Q: What does transition-state theory on rev-vdW-DF2//r2SCAN+rVV10 give for the reaction [CH3S]* + HfCl4 → Cl* + [CH3S]HfCl3 at a full inhibitor layer of methanethiol (bound by MeSH + OH* → CH3S* + H2O; 3.3 per nm²) on amorphous HfO2 with 6.7 OH per nm² (1.19 nm² cell, gas at 10 Pa) (remark: not checked against measurements; from a constrained structure, not a true saddle; one patch of a glass that a learned potential made; the constraint may raise the top; the products lie above the transition state; with estimated vibrations)?
A: The lg(k/s⁻¹) for the reaction starting from the adsorbed state, 250 °C is 3.5.

Q: What does transition-state theory on optB88-vdW//r2SCAN+rVV10 give for the reaction Ru(EtCp)2 → Ru(EtCp)* + EtCp* (Ru(EtCp)2 = bis(ethylcyclopentadienyl)ruthenium) at a full inhibitor layer of aniline (bound by aniline → C6H6N* + H*; 2.7 per nm²), less one molecule per cell, on clean, unfunctionalized surface of amorphous Al₂O₃ (1.11 nm² supercell, gas pressure 10 Pa) (remark: not checked against measurements; an unconfirmed saddle; crowded by its periodic images; one patch of a glass that a learned potential made; with estimated vibrations)?
A: The lg(k/s⁻¹) for the reaction starting from the adsorbed state, 250 °C is -25.0.

Task: estimate the transition-state theory on optB88-vdW//r2SCAN+rVV10 result for the reaction AlHMe2 → C2H6Al* + H* (by C-H scission, on the surface's metal atoms; AlHMe2 = hydridodimethylaluminium) at a full inhibitor layer of butanethiol (bound by BuSH → C4H9S* + ½ H2; 5.6 per nm²) on bare TiN(100) (1.78 nm² cell, gas at 10 Pa) (remark: not checked against measurements; an unconfirmed saddle; its electronic state is in doubt; other bonds change too; the inhibitors move aside, over an unknown barrier; the reference layer relaxed to a lower form; with estimated vibrations).
Answer: lg(k/s⁻¹) for the reaction starting from the adsorbed state, 250 °C -10.6

Task: estimate the transition-state theory on rev-vdW-DF2//r2SCAN+rVV10 result for the reaction O-[C3H9Si]* + AlH3(NMe3) → O-AlH2(NMe3)* + [C3H9Si]H (AlH3(NMe3) = trihydrido(trimethylamine)aluminium) at a full inhibitor layer of (dimethylamino)trimethylsilane (bound by SiMe3(NMe2) + H* → SiC3H9* + C2H7N; 2.8 per nm²), less one molecule per cell, on amorphous SiO₂ with 4.1 OH/nm² (1.45 nm² supercell, gas pressure 10 Pa) (remark: not checked against measurements; from a constrained structure, not a true saddle; one patch of a glass that a learned potential made; the slab has a lower form; with estimated vibrations).
Answer: lg(k/s⁻¹) for the reaction starting from the adsorbed state, 250 °C 1.0

Q: What does transition-state theory on optB88-vdW//r2SCAN+rVV10 give for the reaction Co(C5H5)(CO)* + H2 → CoH(C5H5)(CO)* + H* (with that H on an atom that held the fragment) on amorphous Si3N4 with 4.3 NH2 and 4.3 NH per nm², carrying the product of CoCp(CO)2 → Co(C5H5)(CO)* + CO (1.16 nm² supercell, gas pressure 10 Pa) (remark: not checked against measurements; a spin crossing wasn't calculated; from a constrained structure, not a true saddle; its edge-sharing tetrahedra may be unusually reactive; its electronic state is in doubt; one patch of a glass that a learned potential made; the precursor's own reaction is doubtful; the slab has a lower form; with estimated vibrations)?
A: The lg(k/s⁻¹) for the reaction starting from the adsorbed state, 250 °C is 4.2.

Q: What does transition-state theory on ωB97M-V//r2SCAN+rVV10 give for the reaction Mo(CO)3(cht·H)* + H2 → MoH(CO)3* + cht·H2 on amorphous TiO2 with 4.1 OH per nm², carrying the product of O-H* + Mo(cht)(CO)3 → O-Mo(CO)3(cht·H)* (1.46 nm² cell, gas at 10 Pa) (remark: not checked against measurements; one patch of a glass that a learned potential made; with estimated vibrations)?
A: The lg(k/s⁻¹) for the reaction starting from the adsorbed state, 250 °C is 0.9.

Q: What does transition-state theory on rev-vdW-DF2//r2SCAN+rVV10 give for the reaction CoCp(CO)2 → Co(C5H5)(CO)* + CO* (CoCp(CO)2 = dicarbonyl(cyclopentadienyl)cobalt) at a full inhibitor layer of butanethiol (bound by BuSH → C4H9S* + ½ H2; 6.1 per nm²), less one molecule per cell, on Cu(111) (clean surface) (1.48 nm² supercell, gas pressure 10 Pa) (remark: not checked against measurements; the top may be a constrained point on the way into the layer; with estimated vibrations)?
A: The lg(k/s⁻¹) for the reaction starting from the adsorbed state, 250 °C is -4.6.

Task: estimate the transition-state theory on HSE06-D3(BJ)//r2SCAN+rVV10 result for the reaction Ru(EtCp)* + H2 → RuH* + EtCpH on hydroxylated monoclinic ZrO2(-111), with 4.5 bridging OH per nm², carrying the product of O-H* + Ru(EtCp)(dmpd) → O-Ru(EtCp)* + Hdmpd (1.33 nm² cell, gas at 10 Pa) (remark: not checked against measurements; a barrierless path may exist; from a constrained structure, not a true saddle; includes a rearrangement of the surface; with estimated vibrations).
Answer: lg(k/s⁻¹) for the reaction starting from the adsorbed state, 250 °C 10.5

Q: What does transition-state theory on optB88-vdW//r2SCAN+rVV10 give for the reaction MoCp2H2 → C10H11Mo* + H* (by C-H scission; MoCp2H2 = bis(cyclopentadienyl)dihydridomolybdenum) at a full inhibitor layer of bis(dimethylamino)dimethylsilane (bound by SiMe2(NMe2)2 → SiC4H12N* + C2H6N*; 1.3 per nm²) on bare W(110) (1.48 nm² cell, gas at 10 Pa) (remark: not checked against measurements; an unconfirmed saddle; other bonds change too; the inhibitors move aside, over an unknown barrier; the top may be a constrained point on the way into the layer; with estimated vibrations)?
A: The lg(k/s⁻¹) for the reaction starting from the adsorbed state, 250 °C is 2.2, the log10 of the rate constant of the reverse reaction in s⁻¹ at 250 °C is 5.1 and the log10 of the probability of reaction per gas-surface collision at 250 °C is -8.1.

Task: estimate the transition-state theory on ωB97M-V//r2SCAN+rVV10 result for the reaction [C2H3O2]* + MoO2Cl2 → Cl* + [C2H3O2]MoO2Cl* at a full inhibitor layer of acetic acid (bound by AcOH + OH* → C2H3O2* + H2O; 4.1 per nm²), less one molecule per cell, on model native oxide of Mo: a-MoO₃, 4.1 OH nm⁻² (1.46 nm² supercell, gas pressure 10 Pa) (remark: not checked against measurements; a structure isn't fully relaxed; from a constrained structure, not a true saddle; one patch of a glass that a learned potential made; the reference layer relaxed to a lower form; with estimated vibrations).
Answer: lg(k/s⁻¹) for the reaction starting from the adsorbed state, 400 °C 8.8

Task: estimate the transition-state theory on optB88-vdW//r2SCAN+rVV10 result for the reaction [C4H9S]* + HfCl4 → Cl* + [C4H9S]HfCl3 at a full inhibitor layer of butanethiol (bound by BuSH → C4H9S* + ½ H2; 5.7 per nm²), less one molecule per cell, on Ru(0001) (clean surface) (1.57 nm² supercell, gas pressure 10 Pa) (remark: not checked against measurements; from a constrained structure, not a true saddle; the top may be a constrained point on the way into the layer; with estimated vibrations).
Answer: lg(k/s⁻¹) for the reaction starting from the adsorbed state, 250 °C 0.5

Task: estimate the transition-state theory on rev-vdW-DF2//r2SCAN+rVV10 result for the reaction MoO2Cl* + H2 → MoHOCl(OH)* on wurtzite CoO(0001) with 5.7 bridging OH per nm² (a model of cobalt's native oxide), carrying the product of MoO2Cl2 → MoO2Cl* + Cl* (1.40 nm² supercell, gas pressure 10 Pa) (remark: not checked against measurements; other bonds change too; this method nearly closes the oxide's gap; with estimated vibrations).
Answer: lg(k/s⁻¹) for the reaction starting from the adsorbed state, 250 °C -3.2

Task: estimate the transition-state theory on optB88-vdW//r2SCAN+rVV10 result for the reaction Hf(NMe2)4 → C8H23HfN4* + H* (by C-H scission; Hf(NMe2)4 = tetrakis(dimethylamido)hafnium) at a full inhibitor layer of butanethiol (bound by BuSH → C4H9S* + H*; 2.5 per nm²) on clean TiC(100) surface (1.21 nm² supercell, gas pressure 10 Pa) (remark: not checked against measurements; an unconfirmed saddle; with estimated vibrations).
Answer: lg(k/s⁻¹) for the reaction starting from the adsorbed state, 250 °C 0.2

Q: What does transition-state theory on optB88-vdW//r2SCAN+rVV10 give for the reaction [C6H6N]* + Ru(EtCp)2 → EtCp* + [C6H6N]Ru(EtCp) (Ru(EtCp)2 = bis(ethylcyclopentadienyl)ruthenium) at a full inhibitor layer of aniline (bound by aniline → C6H6N* + ½ H2; 4.3 per nm²) on clean NiAl(110) surface (0.92 nm² supercell, gas pressure 10 Pa) (remark: not checked against measurements; a structure isn't fully relaxed; a surface atom is drawn up, over an unknown barrier; from a constrained structure, not a true saddle; with estimated vibrations)?
A: The lg(k/s⁻¹) for the reaction starting from the adsorbed state, 250 °C is -34.5.

Task: estimate the transition-state theory on HSE06-D3(BJ)//r2SCAN+rVV10 result for the reaction Ru(EtCp)2 → Ru(EtCp)* + EtCp* (Ru(EtCp)2 = bis(ethylcyclopentadienyl)ruthenium) at a full inhibitor layer of (dimethylamino)trimethylsilane (bound by SiMe3(NMe2) + H* → SiC3H9* + C2H7N; 2.8 per nm²) on hydroxylated (0001) face of hexagonal wurtzite ZnO with OH in bridging positions at 5.6 groups per nm² (1.44 nm² supercell, gas pressure 10 Pa) (remark: not checked against measurements; from a constrained structure, not a true saddle; other bonds change too; the polar slab has an unscreened field; with estimated vibrations).
Answer: lg(k/s⁻¹) for the reaction starting from the adsorbed state, 250 °C -42.6

Task: estimate the transition-state theory on rev-vdW-DF2//r2SCAN+rVV10 result for the reaction [C4H9S]* + Al(iBu)3 → iBu* + [C4H9S]Al(iBu)2 (Al(iBu)3 = triisobutylaluminium) at a full inhibitor layer of butanethiol (bound by BuSH → C4H9S* + ½ H2; 5.9 per nm²), less one molecule per cell, on Mo(110) (clean surface) (1.54 nm² supercell, gas pressure 10 Pa) (remark: not checked against measurements; a structure isn't fully relaxed; from a constrained structure, not a true saddle; with estimated vibrations).
Answer: lg(k/s⁻¹) for the reaction starting from the adsorbed state, 250 °C -30.1

Task: estimate the transition-state theory on optB88-vdW//r2SCAN+rVV10 result for the reaction Mo(cht)(CO)2* + H2 → MoH(CO)2(cht·H)* (and then MoC9H10O2 leaves to the gas) on AlN(0001), with NH2 on three in four of the top Al atoms and NH3 on the rest, carrying the product of Mo(cht)(CO)3 → Mo(cht)(CO)2* + CO (1.00 nm² cell, gas at 10 Pa) (remark: not checked against measurements; the polar slab has an unscreened field).
Answer: lg(k/s⁻¹) for the reaction starting from the adsorbed state, 250 °C -3.3